rev-vdW-DF2 gives the dissociation of adsorbed MoOF3 into adsorbed MoF3 and O on Mo(111) (remark: this method puts whole depositions too far uphill) a reaction energy with each species adsorbed separately of -0.40 eV.
HSE06 (partly with r²SCAN force constants) + T-matrix and Boltzmann transport gives Mg on C's site in 4H-SiC (P63mc) (4H polytype, quasi-cubic (k) C site, charge +2, 2 unpaired electrons, Mg relaxed off the site, no free-carrier scattering, 1e20 defects/cm³, averaged over directions) (remark: the same calculation in r2SCAN missed its lab check on dopants that give free carriers; leaves out scattering by the defect's spin or reorientation; may not be converged in the phonon mesh; from a small supercell, whose images affect the defect strongly) a lattice thermal conductivity at 300 K with defect scattering from the mass difference only of 426 W/m-K.
PBEsol + Boltzmann transport with a constant mean free path predicts that hexagonal Zr5ZnSb3 (P6_3/mcm) (r2SCAN structure) (remark: the same calculation in r2SCAN missed its lab check) has a low-field Hall coefficient R0 for H ∥ a at T = 295 K of 5.43 ×10⁻¹⁰ m³/C, a weak-field ordinary Hall constant at 295 K for a c-axis field (positive if hole-like) of -18.0 ×10⁻¹⁰ m³/C and an orientationally averaged weak-field ordinary Hall coefficient at 295 K of -2.38 ×10⁻¹⁰ m³/C.
LAK on r²SCAN geometries predicts that a Zn atom (bonded to 3 O; 3.09 Å from the defect) at an O vacancy holding one H (charge -1; as H on metal; the missing O was bonded to 1 In, 1 Ga and 2 Zn; nearest metals Zn at 2.1 Å, In at 2.3 Å, Zn at 2.3 Å, Ga at 2.5 Å and Ga at 3.4 Å) in amorphous In-Ga-Zn oxide (In:Ga:Zn = 1:1:2) (remark: such values missed their lab check; a learned potential made the glass; metals trap two of the electrons, and in HSE06 such forms are almost never as stable as charge +1; includes a lasting rearrangement of the glass) has an electric quadrupole interaction constant C_Q(⁶⁷Zn) of 54.2 MHz.
RPBE predicts that Al/TiN(111) (Ti-terminated, clean), single adatom (unreacted with the surface) (remark: the same calculation in r2SCAN+rVV10 missed its lab check; the program warned about an electronic state; the slab's magnetism may be an artefact) has an atomic binding energy to the surface, referenced to the atom in vacuum (positive if bound) of 3.23 eV.
PBEsol predicts that a P dopant on an Al site in sapphire (alumina) (charge -2, P relaxed off the site) has an on-site IFC of P (softest axis) of 13.6 eV/Å², an on-site force constant of P along the intermediate principal axis of 13.6 eV/Å² and an on-site force constant of P along the stiffest direction of 16.5 eV/Å².
r2SCAN gives interstitial oxygen at the (114)/[1-10] symmetric tilt boundary in MoSi2 (C11b structure) (one solute atom per 0.81 nm²) (remark: not checked against measurements; the host has moments that may be an artifact; the fracture surfaces are metastable) a solute-induced change in the work of separation per solute atom in the Rice-Wang model, lowest-energy site on either fracture surface (negative = embrittling) of -1.73 eV, a segregation-induced change in ideal work of fracture per unit area, solute at its most stable site on either fracture surface of -0.34 J/m2 and a segregation energy at the free surface for the solute in its preferred site on either fracture surface, zero at an interstitial site in bulk MoSi2 (negative = segregates) of -4.59 eV.
r²SCAN on r²SCAN+rVV10 geometries predicts that the (Mg_Ti–V_O) defect associate at the 180° domain wall lying in the (100) plane of tetragonal PbTiO3 (with a and b clamped to SrTiO3, charge 0, defect at (0.5, 0.5, 0.5) and (0.5, 0, 0.5) of the non-polar parent's cell, one defect per 65 Å² of wall, wall moving held flat) (remark: not checked against measurements) has a ΔE‡ of the domain-wall step through the defect, easier direction of 0.120 eV, an activation energy for the domain wall to step through the defect (harder direction) of 0.120 eV, a maximum cumulative energy rise as the domain wall passes the defect, easier direction of 0.811 eV, an overall migration barrier of the domain wall past the defect in the harder direction of 0.811 eV and a clean-wall barrier for an equal wall area of 0.331 eV.
r²SCAN+rVV10 predicts that a single Ru adatom on 1 ML pseudomorphic Ag/W(110) (remark: this method missed its lab check on metal adatoms; the clean slab's structure differs between functionals; the added element's arrangement is assumed) has an E_ads (vs. isolated atom, negative = bound) of -3.213 eV.
ωB97M-V/SMD//B3LYP-D4 with 12 explicit outer waters plus a DLPNO-CCSD(T) correction found without them gives the formation of [SnCl(H2O)3]⁺ from [Sn(H2O)5]²⁺ and Cl⁻ in aqueous solution with release of 2 H2O (remark: the same calculation in ωB97M-V/SMD missed its lab check; the method's mean absolute error on like measurements is 2.3 log units) a base-10 logarithm of the binding constant K at 25 °C of 0.7.
r²SCAN with semicore states gives an In atom (bonded to 5 O at 2.09 to 2.16 Å) in indium gallium oxide (amorphous, 1 In per 5 Ga) (defect-free, quenched sample 2) (remark: such values missed their lab check, which had only other elements; a learned potential made the glass) a ¹¹⁵In quadrupole coupling C_Q (eQV_zz/h) of 164 MHz.
r2SCAN gives an O atom (neighbours Ga at 1.82 Å (which has 4 O), Ga at 1.94 Å (3 O), Ga at 1.96 Å (5 O); 2.8 Å from the defect) at an O vacancy (charge 0; the missing O was bonded to 3 Ga; nearest metals Ga at 1.5 Å, Ga at 1.7 Å, Ga at 2.7 Å, Zn at 3.1 Å and Zn at 3.2 Å) in gallium zinc oxide (amorphous, 1 Ga per 1 Zn) (remark: such values missed their lab check; a learned potential made the glass) a ¹⁷O C_Q of 5.93 MHz and a quadrupolar asymmetry parameter ηQ of 0.39.